Computed values

Ca3WO6 (tricalcium tungstate) (No. 14)
functional: r²SCANh
electronic permittivity: 3.86
lowest optical vibration at Γ: 78 cm⁻¹
highest vibration at Γ, with the longitudinal shift: 828 cm⁻¹

Ag2MgSiSe4 (I-42m), (102) surface
functional: r²SCAN+rVV10
semilocal ionisation energy: 5.73 eV
semilocal electron affinity: 4.50 eV

In6ZrLi (No. 123)
functional: DFT (r2SCAN)
volume: 22.4 Å³ per atom

Ti3GeO8 (No. 10)
functional: DFT (r2SCAN)
density: 4.70 g/cm³
energy above competing phases: 15 meV/atom
cohesive energy: 6.32 eV/atom

Ni2Sc5Sb (No. 140)
functional: DFT (r2SCAN)
shear modulus: 24 GPa
Young's modulus: 66 GPa

CrSiS3 (No. 148)
functional: r²SCAN+rVV10
free path beyond which half of the heat is carried at 300 K by the Boltzmann equation in r2SCAN: 127.6 nm
share of the heat-carrying phonons' scattering that is by four-phonon collisions at 300 K by the Boltzmann equation in r2SCAN: 4.0 %

AlTe (aluminum monotelluride) (No. 166)
functional: a calculation of effective masses (r²SCAN on HSE06+D3's structure, without spin-orbit coupling)
distance from the electrons' edge to the other spin's: 0.00 eV
electrons' distance to the next band at their edge: 0.64 eV
holes' least distance to the next band, among the states near their edge: 1.34 eV
hole mass in the lightest direction: 0.15 mₑ
hole mass in the heaviest direction: 1.05 mₑ
distance from the holes' edge to the other spin's: 0.00 eV

In3CdZr5 (No. 193)
functional: DFT (r2SCAN)
bulk modulus: 102 GPa

Mg5(PO4)3F (P63/m)
functional: GW (G0W0@r²SCAN)
calculated band gap: 9.03 eV

Ti5HfC3 (No. 12), (010) surface plane
functional: DFT (r2SCAN)
surface energy: 2.49 J/m²

Cd2Hg2MgTe5 (No. 160), gap: HSE06, wavelength: 589, thickness: 30
functional: r²SCAN+rVV10 with independent particles and HSE06's gap, at long wavelengths
long-wave refractive index by independent particles: 2.94
long-wave birefringence by independent particles: 0.128

Ni4Ca3Si4 (No. 71), (103) surface plane, ISPIN = 1
functional: DFT (r2SCAN)
work function: 3.22 eV